Computed values

The reaction BuNH2 → C4H10N* + H* (by C-H scission; BuNH2 = butylamine) on clean Mo(110) surface (in-plane cell area 1.12 nm², pressure of the gas 10 Pa) was studied in transition-state theory on rev-vdW-DF2//r2SCAN+rVV10 (remark: this method missed its lab check on sticking probabilities; assumes that the H is carried off), where its log10(net TOF / s⁻¹) at 150 °C, without competing reactions equals 4.5, its log10(net TOF / s⁻¹) at 250 °C, without competing reactions equals 4.4, its log10(net TOF / s⁻¹) at 350 °C, without competing reactions equals 4.4 and its log10(net TOF / s⁻¹) at 450 °C, without competing reactions equals 4.3.